Computed values

Formula  Symmetry  System  Theory  Remark  Result
monoclinic K2Cd2F2BrCl3  #6  -  PBEsol+D3  doubtful: it includes the strain energy of another functional's geometry  energy of mixing from KCdFCl2 and KCdFBr2 in the P21/m structure 7.275 meV/atom
InGa3S4  R3m  neutral S vacancy (site 2 of 4), 32-atom cell  r2SCAN+D3(BJ)-ATM  -  theoretical widest gap near the Fermi level 1.021 eV; theoretical gap between filled and empty levels 1.021 eV